Computed values

We ran DFT (r2SCAN) on HgPdIr2O6 in Cmmm and found that its closest Ir–O contact distance is 1.93 Å, its closest Pd–O contact distance is 2.02 Å and its closest Hg–O contact distance is 2.48 Å. We ran r2SCAN+rVV10 on Li2AmBr6 in P-31m and found that its closest Li–Br contact distance is 2.73 Å and its closest Am–Br contact distance is 2.77 Å. We ran r2SCAN+rVV10 on BTe in R-3m and found that its shortest B–B bond length is 1.68 Å and its closest B–Te contact distance is 2.30 Å. We ran DFT (r2SCAN) on ordered Ba0.6Ca0.4 in Cmcm and found that its shortest Ca–Ca bond length is 4.18 Å and its closest Ba–Ca contact distance is 4.22 Å. When LaPdGa5 in P4/mmm is calculated with DFT (r2SCAN), the closest Pd–Ga contact distance is 2.60 Å, the shortest Ga–Ga bond length is 2.70 Å and the closest La–Ga contact distance is 3.11 Å. We ran r2SCAN+rVV10 on ordered TlBa0.5Ca0.5Cl3 in P21/c and found that its closest Ca–Cl contact distance is 2.72 Å, its closest Ba–Cl contact distance is 3.03 Å and its closest Tl–Cl contact distance is 3.06 Å. We ran DFT (r2SCAN) on CaFeRuGe2 in I-4m2 and found that its closest Fe–Ge contact distance is 2.45 Å, its closest Ru–Ge contact distance is 2.45 Å and its closest Ca–Ge contact distance is 3.11 Å. We ran DFT (r2SCAN) on LiCeCuCl6 in P-1 and found that its closest Cu–Cl contact distance is 2.36 Å, its closest Li–Cl contact distance is 2.44 Å and its closest Ce–Cl contact distance is 2.66 Å. We ran DFT (r2SCAN) on Mg2Sn5 in P4/mbm and found that its closest Mg–Sn contact distance is 3.08 Å. When Y3AsSe6 in Cmc21 is calculated with r2SCAN+rVV10, the closest As–Se contact distance is 2.45 Å and the closest Y–Se contact distance is 2.82 Å. When La2CuFeO6 in R-3 is calculated with r2SCAN+U, the closest Fe–O contact distance is 1.97 Å, the closest Cu–O contact distance is 1.99 Å and the closest La–O contact distance is 2.43 Å. We ran r2SCAN+rVV10 on NaSrPu2Te4 in P2/m and found that its closest Pu–Te contact distance is 3.18 Å, its closest Na–Te contact distance is 3.26 Å and its closest Sr–Te contact distance is 3.29 Å. When Ca2Ir3In5 in Cmc21 is calculated with DFT (r2SCAN), the closest Ir–In contact distance is 2.67 Å and the closest Ca–Ir contact distance is 2.86 Å. When Rb2CuCl3F in Amm2 is calculated with r2SCAN+U+rVV10, the closest Cu–F contact distance is 1.91 Å, the closest Cu–Cl contact distance is 2.24 Å and the closest Rb–F contact distance is 2.91 Å. When TaVMo14 in Cmmm is calculated with DFT (r2SCAN), the shortest Mo–Mo bond length is 2.71 Å, the closest Ta–Mo contact distance is 2.73 Å and the closest V–Mo contact distance is 2.73 Å. We ran r2SCAN+rVV10 on Ca8AuBi5 in I-4 and found that its closest Ca–Bi contact distance is 3.17 Å and its closest Ca–Au contact distance is 3.21 Å. We ran r2SCAN+rVV10 on RbPdPbBi in R3m and found that its closest Pd–Bi contact distance is 2.79 Å, its closest Pd–Pb contact distance is 2.90 Å and its closest Rb–Bi contact distance is 3.68 Å. We ran DFT (r2SCAN) on Mg3Rh3Ga in Cmmm and found that its closest Rh–Ga contact distance is 2.52 Å and its closest Mg–Rh contact distance is 2.63 Å. We ran DFT (r2SCAN) on Ta4Nb3Co6 in R-3m and found that its shortest Co–Co bond length is 2.42 Å, its closest Nb–Co contact distance is 2.55 Å, its shortest Ta–Ta bond length is 2.64 Å, its closest Ta–Co contact distance is 2.66 Å and its closest Ta–Nb contact distance is 2.75 Å. We ran DFT (r2SCAN) on AgIn2Al in R3m and found that its closest Ag–Al contact distance is 2.68 Å, its closest In–Al contact distance is 2.94 Å and its closest Ag–In contact distance is 2.95 Å. We ran DFT (r2SCAN) on V5Mo3 in Cmmm and found that its closest V–Mo contact distance is 2.58 Å and its shortest V–V bond length is 2.61 Å. We ran r2SCAN+rVV10 on BaPtBi in C2/m and found that its closest Pt–Bi contact distance is 2.72 Å and its closest Ba–Pt contact distance is 3.13 Å. When MgNiW2O8 in P1 is calculated with r2SCAN+U, the closest W–O contact distance is 1.74 Å, the closest Mg–O contact distance is 1.99 Å and the closest Ni–O contact distance is 2.01 Å. We ran r2SCAN+rVV10 on C6H10Cl2Cu2N2O2 in C2/c and found that its closest N–H contact distance is 1.02 Å, its closest H–C contact distance is 1.09 Å, its closest C–O contact distance is 1.14 Å, its closest Cu–C contact distance is 1.77 Å and its closest H–Cl contact distance is 2.31 Å.